Calculated properties

According to r2SCAN+rVV10 with HSE06 band edges, cesium-site gadolinium in Cs3Al2Sb3 [P21/m, no. 11] (reduced coordinates (0.96, 0.25, 0.6), position 2e) has an emission width at 300 K (electron capture at charge +2) of 0.25 eV.